compound & symmetry & method & enthalpy of formation [eV atom⁻¹] \\
\hline
InTbS$_{3}$ & Cmcm & r2SCAN & -1.6 \\
NdLi$_{7}$C$_{2}$ & P4/mmm & r²SCAN+rVV10 & 0.0 \\